Simulation summary

triclinic TcSn<sub>15</sub>Ge<sub>8</sub>Si<sub>7</sub>Te [#1] by DFT-r2SCAN → calculated E<sub>gap</sub> 0.00 eV
tetragonal CsIn<sub>4</sub>As<sub>3</sub>Se<sub>2</sub> [#131] by r2SCAN+rVV10 → shear modulus of elasticity 22 GPa, tensile modulus 56 GPa